DFT results

Crystal & Symmetry & System & Functional & Remark & Binding energy of interstitial H to the vacancy (positive if they attract, without zero-point energy) [eV] & Binding energy of interstitial H to the vacancy (positive if they attract, with zero-point energy from r2SCAN) [eV] \\
\hline
hexagonal TaSi2 (tantalum disilicide) & P6_222 & V_Si–H complex, 2 Ta and 2 Si around the hydrogen atom & PBEsol on rescaled r2SCAN geometries & not checked against measurements & 0.97 & 1.01 \\